DFT results

| Formula | Space group | Case | Theory | Remark | Result |
|---|---|---|---|---|---|
| Sc4SbTe3 | I4/mmm | - | HSE12s | - | DOS within ~0.4 eV of EF 0.493 states/eV per atom |
| NpAs2 | P4/nmm | neutral Np vacancy, 24-atom cell, As-rich | PBEsol | - | E_f 2.2 eV |
| ZrMoGe | Pnma, orthorhombic | - | LDA | - | DOS within ~0.4 eV of EF 0.498 states/eV per atom |
| β-silver gallium oxide | - | (1 0 0) surface, t_film = 13.6 Å | r2SCAN+rVV10 | - | ionization potential 5.7 eV |
| Ca2Mg3La | P4/mmm | neutral Ca vacancy, 72-atom cell, from the pure elements | PBEsol | - | E_f 1.4 eV |
| Cu3Sn | P6_3/mmc, hexagonal | Ta(Cu), 1 of 18 replaced | optB88-vdW | doubtful: it includes the strain energy of another functional's geometry | ΔE_sub 1.1 eV |
| ZrAuInSn | Pmmm | neutral Zr-on-Au antisite, 32-atom cell, from the pure elements | HSE06 | doubtful: it includes the strain energy of another functional's geometry | E_f 0.5 eV |
| Ga8Te5S3 | P3m1 | Se substituting for S (site 2 of 3), 1 in 9 | r2SCAN+D3(BJ) | - | ΔE_sub 0.1 eV |
| Zr2SnPtSe8 | P3m1, trigonal | P(Se) (site 3 of 8), 1 of 32 replaced | r2SCAN+D3(BJ) | - | ΔE_sub 2.0 eV |
| Nb3CrAl2C2 | P3m1 | (11-20) surface, 4.6 Å film | r2SCAN | - | DOS within ~0.2 eV of EF 0.497 states/eV per atom |
| Ti2Ga3 | P4/m, tetragonal | (1 0 0) surface, t_film = 21.7 Å | HSE06 | - | calculated VBM–CBM gap 0.0 eV |
| As4Se3O4 | Amm2, orthorhombic | - | PBEsol | - | mean atomic volume 16 Å³/atom |
| SrN6 | Fddd, orthorhombic | neutral V(N) (3-fold site), 56-atom simulation cell, N-rich chemical potentials | r2SCAN | - | E_f 0.7 eV |
| ordered Ga0.125Al0.875Sb | P3m1, trigonal | Sn(Al) (site 3 of 7), 1 of 21 replaced | BEEF-vdW | doubtful: it includes the strain energy of another functional's geometry | ΔE_sub 0.9 eV |
| TaW3S3Se5 | P1, triclinic | - | MS-B86bl | - | DOS within ~0.4 eV of EF 0.297 states/eV per atom |
| SrRu2Ga5 | C2/m, monoclinic | - | r2SCAN+D3(BJ)-ATM | - | DOS within ~0.4 eV of EF 0.497 states/eV per atom |